rhombohedral Sn$_{2}$Bi [#166]
functional: r²SCAN
bulk modulus: 32 GPa

orthorhombic KInSb$_{4}$ [#43]
functional: r²SCAN+rVV10
bulk modulus: 30 GPa

Ba3ScGe [P4/nmm]
functional: r²SCAN
bulk modulus: 15 GPa

CsNdS2 [P63/mmc]
functional: r²SCAN+rVV10
bulk modulus: 44 GPa